{"formula": "cubic Sc2O3", "sg": "Ia-3", "case": "N on O's site, net spin 2 μB at charge +3 and 1 μB at charge +2", "xc": "HISS + one-dimensional multiphonon theory with HSE06 coupling", "remark": "one charge is never the lowest (negative U); the repulsion is overstated; such values missed their lab check badly, and real capture can be far faster", "σp(T = 300 K) for direct multiphonon capture of a hole at a defect of charge +2 [cm²]": 5.4e-20}
{"formula": "V_O–H complex near the a-Al2O3/a-SiO2 interface", "case": "2.6 angstroms inside the Al2O3 (amorphous) from interface 1", "xc": "r²SCAN", "remark": "one site in one model; includes a wider rearrangement of the stack; a lower structure may be missing; the passivant doesn't stay bonded at the defect; not checked against measurements", "binding energy with respect to atomic H (positive = exothermic binding), q = +2 → +2 [eV]": 0.38}
{"formula": "interstitial H near the interface of SiO2 on Si(110)", "case": "5.2 Å into the amorphous SiO2 from interface 2, bonded to 1 O at charge +1, bonded to 1 Si at charge -1, Fermi level at the VBM of Si, against H2 molecules", "xc": "r²SCAN", "remark": "one site in one model; its depth differs with its charge; not checked against measurements", "formation energy, charge state -1 [eV]": 2.68}
{"formula": "diamond cubic silicon", "sg": "Fd-3m", "case": "(Te_Si + Zn_Si) complex, charge +1, spin 1/2, about Cs symmetry, nucleus: Si with 1 Zn at 2.32 Å and 3 Si at 2.34 Å, 4.04 Å from the atom with the most spin", "xc": "HSE", "remark": "probably depends on the cell's size; rough, as it's sensitive to the k-mesh; the isotropic part lacks core polarization", "isotropic HFCC of ²⁹Si [MHz]": 10.3, "anisotropic ²⁹Si hyperfine constant b (A∥ = a + 2b) [MHz]": -1.25}
{"formula": "ligand-transfer intermediate in the gas-phase reaction Zr(CH3)F3 + Al(CH3)3 → Zr(CH3)2F2 + Al(CH3)2F", "case": "on the singlet surface but off the reaction path, with the old bonds as well as the new", "xc": "PBE0-D3(BJ)//ωB97X-D3(BJ)", "remark": "not checked against measurements", "enthalpy minus the summed enthalpies of the isolated reactants, all at 298 K [kJ/mol]": -76.5}
{"formula": "first intermediate of Ge–O bond scission in Ge(OH)-OGeOH (GeO cluster model) by aqueous HF2⁻", "case": "3 further explicit waters, etchant at 1 mol/L, associative path; at this point: adduct", "xc": "ωB97M-V/SMD//B3LYP-D4", "Ge(central)–O(leaving) Wiberg index": 0.66, "IAO charge on the central Ge atom [e]": 0.82, "IAO partial charge of the leaving oxygen atom [e]": -0.90, "Wiberg bond index (WBI) for the new Ge-F bond": 0.50}
{"formula": "substrate-free Hf0.5Zr0.5O2 film 6 cation layers thick, cut parallel to the (100) plane of the non-polar Pbcn crystal", "case": "orientation referred to a 4.9 Å × 5.7 Å × 5.2 Å cell, cation planes alternately Hf and Zr, 1 surface O replaced 1:1 with NH per 30 Å² on each face", "xc": "r²SCAN+rVV10", "remark": "not checked against measurements; it may have no barrier to the lower form; sensitive to the arrangement of H; only metastable; the k-mesh can miss a band edge", "Eea relative to the bulk conduction-band edge (mean of both sides) [eV]": 1.61}
{"formula": "bare rutile GeO2(110)", "case": "ordered monolayer of the carboxylic acid C9H18O2 (R-COOH → RCOO* + H*, R = octyl, H* on a surface anion), 2.8 molecules per nm², 1 per cell", "xc": "BEEF-vdW on rev-vdW-DF2 geometries", "remark": "not checked against measurements; sensitive to the slab's thickness", "energy of reaction per attached molecule starting from the unfunctionalised substrate and the gas (negative if downhill) [eV]": -1.99}
{"formula": "amorphous oxide of Ga and Zn in the atomic ratio 5:1", "case": "Ga atom (bonded to 5 O; 3.99 Å from the defect) at an O vacancy holding one H (charge -1; as H on metal; the missing O was bonded to 2 Ga and 1 Zn; nearest metals Ga at 1.6 Å, Ga at 1.6 Å, Zn at 2.3 Å, Ga at 2.9 Å and Ga at 3.1 Å)", "xc": "LAK on r²SCAN geometries", "remark": "such values missed their lab check; a learned potential made the glass; metals trap two of the electrons", "nuclear quadrupole coupling constant C_Q of ⁷¹Ga [MHz]": -9.0}
{"formula": "niobium", "sg": "Im-3m", "case": "Ti_Nb, supercell with 108 lattice sites", "xc": "r²SCAN", "local magnetic moment on Ti [Bohr magnetons]": 0.00}
{"formula": "amorphous oxide of Ga and Zn in the atomic ratio 1:2", "case": "O atom (bonded to 3 Zn; 3.89 Å from the defect) at interstitial H (charge -1; as H on metal; nearest metals Zn at 1.6 Å, Zn at 1.7 Å, Zn at 2.9 Å, Zn at 3.1 Å and Ga at 3.2 Å)", "xc": "LAK on r²SCAN geometries", "remark": "such values missed their lab check; a learned potential made the glass; usually not the lowest form at this charge", "¹⁷O NMR quadrupolar coupling parameter C_Q [MHz]": 4.34}
{"formula": "amorphous In-Ga-Zn oxide (In:Ga:Zn = 3:2:1)", "case": "In atom (bonded to 6 O; 3.73 Å from the defect) at an O vacancy holding one H (charge +1; as H on metal; the missing O was bonded to 1 In, 1 Ga and 1 Zn; nearest metals Ga at 1.8 Å, Zn at 1.9 Å, In at 2.3 Å, Ga at 3.2 Å and Ga at 3.5 Å)", "xc": "LAK on r²SCAN geometries", "remark": "such values missed their lab check, which had only other elements; a learned potential made the glass", "quadrupole coupling constant C_Q of ¹¹⁵In [MHz]": 269}